r2SCAN+D3(BJ) predicts that the (010) surface of LiMgCl2Br (P21/m) (9.4 Å film) has a γ_surf of 0.41 J m-2.
PET-OMat-S (machine-learned potential) predicts that a (100)-oriented surface of Ta5W (No. 65) (film thickness 13.8 Å) has a γ_surf of 2.38 J m-2.